ordered PbSnS₁.₅Se₀.₅ [R3m], arsenic on the sulfur site (As_S) (next to 6 Sn), 1/12 substitution; DFT (PBE); ΔE_sub: 1.1 eV
Co₂ZrSi₂(100) slab [I4/mmm], film thickness 3.7 Å; PW91; mean density of states in a window of roughly ±0.2 eV centred on EF: 0.886 states/eV per atom
Al₂NP [R3̄m]; DFT (PBEsol); compression modulus: 150 GPa
Y₃TaO₇ [Cmcm]; DFT (PBEsol); enthalpy of formation: -3.5 eV atom⁻¹
Ti₃GeS₄Se₄, freestanding sheet; DFT (PBEsol); mean NN distance: 2.424 angstrom; thickness d from the bottommost to the topmost atom: 3.012 angstrom; lattice parameter a: 6.939 angstrom; average nearest-neighbor distance around Ti (CN = 6): 2.479 angstrom; average nearest-neighbor distance around Ge (CN = 6): 2.497 angstrom
TlAlPAs(010) slab [Pm], film thickness 18.7 Å; HSE06+D3(BJ); VBM depth below vacuum: 5.4 eV
BiSbSeTe₂, freestanding sheet; DFT-LDA; lattice parameter a: 4.193 angstrom; mean NN distance: 2.946 angstrom; thickness d from the bottommost to the topmost atom: 7.263 angstrom; average nearest-neighbor distance around Se (CN = 3): 2.840 angstrom
HfSiC2 [P3m1], P substituting for C (site 3 of 6), 16.7% P; HSE06 hybrid DFT (remark: doubtful); calculated largest energy gap near the Fermi level: 1.021 eV; net spin magnetization integrated over the cell: 0.040 μ_B; largest local spin magnetic moment μ_spin: 0.011 μ_B
ordered Si₁.₅Ge₀.₅C [Cc]; MS2; calculated minimum direct energy gap: 0.406 eV
Mn₃PdTe₄ [C2/m], lithium on the manganese site (Li_Mn) (next to 2 Mn and 6 Te), 1/12 substitution; DFT (PBE); lattice parameter a: 14.16 angstrom; cell length b: 4.156 angstrom; lattice constant c: 7.169 angstrom; average distance from the dopant site to its 8 nearest neighbors: 2.919 angstrom; volume change per atom: -0.046 %
TiPtSi2 [Pmn21], (010) surface, 10.9 Å film; DFT (PBE); mean density of states in a window of roughly ±0.2 eV centred on EF: 0.541 states/eV per atom
B3BiAsSb [P3m1], (11-20) surface, 7.3 Å film; LAK; VBM depth below vacuum: 4.8 eV
ordered Mg₀.₂Zn₀.₈O [Imm2]; optB88-vdW (remark: doubtful: it includes the strain energy of another functional's geometry); enthalpy of formation: -1.9 eV atom⁻¹
Au₃PS₃ [R3c], neutral phosphorus vacancy (V_P), 28-atom supercell, elemental reference states; DFT (PBEsol); E_f: 2.5 eV
WOSe [P-6m2]; DFT-LDA (remark: doubtful); polycrystalline shear modulus in the Voigt-Reuss-Hill approximation: 30.67 GPa; Young's modulus E in the Hill approximation: 82.58 GPa; elastic constant C11: 275.7 GPa; elastic constant C12: 184.8 GPa; elastic constant C13: 27.00 GPa; elastic constant C33: 63.09 GPa
ordered In₀.₃₇₅Ga₀.₆₂₅Sb [Pm], neutral gallium vacancy (V_Ga) (site 3 of 5), 32-atom supercell, elemental reference states; MACE-MPA-0 (machine-learned potential); E_f: 1.3 eV